DFT results

Formula, Symmetry, System, Method, Remark, Result
tetragonal Al2Cu, No. 140, "free-standing [001] nanowire (d = 1.91 nm), 96 atoms per repeat, as Al64Cu32, 300 K, current along the wire", RPBE on rescaled r2SCAN geometries, not checked against measurements; the k-mesh may miscount a channel, ballistic conductance G_b with E_F shifted by -0.2 eV 20.2 G₀; ballistic conductance G_b with E_F shifted by -0.1 eV 21.8 G₀; ballistic conductance G_b with E_F shifted by +0.1 eV 29.1 G₀; ballistic conductance G_b with E_F shifted by +0.2 eV 25.7 G₀
"amorphous Si2N2O with 1.7 NH2, 3.4 OH and 3.4 NH per nm²", -, "reaction Ru(tmm)(CO)3 → Ru(tmm)(CO)2* + CO (Ru(tmm)(CO)3 = tricarbonyl(trimethylenemethane)ruthenium) at a full inhibitor layer of (dimethylamino)trimethylsilane (bound by SiMe3(NMe2) + H* → SiC3H9* + C2H7N; 2.5 per nm²), less one molecule per cell,, 1.18 nm² cell, gas at 10 Pa", transition-state theory on rev-vdW-DF2//r2SCAN+rVV10, not checked against measurements; its edge-sharing tetrahedra may be unusually reactive; one patch of a glass that a learned potential made; the slab has a lower form; with estimated vibrations, "log10 of net reaction events per site per second at 150 °C, disregarding competing reactions -17.4; log10 of net reaction events per site per second at 250 °C, disregarding competing reactions -14.1; log10 of net reaction events per site per second at 350 °C, disregarding competing reactions -11.8"
m-HfO2, -, "H_{i} diffusion, path: the lowest for long-range travel within one plane, charge +1", DFT (r2SCAN), a rival form or path lies close; not checked against measurements, "lowest principal component of the activation elastic dipole tensor, transition state minus the orientation average of the ground state (positive if the crystal expands) -4.0 eV; intermediate principal component of the activation elastic dipole, saddle point minus orientation-averaged ground state (positive if it expands the crystal) 1.7 eV; highest principal value of the activation elastic dipole tensor (saddle point minus orientation-averaged ground state, positive for expansion) 6.6 eV"
the reaction CH3I* → CH3* + I* on Al-terminated γ-TiAl(110), -, -, RPBE//rev-vdW-DF2, -, energy barrier for the surface reaction from the adsorbed initial state 0.74 eV; E_TS − E(gas-phase reactant) 0.73 eV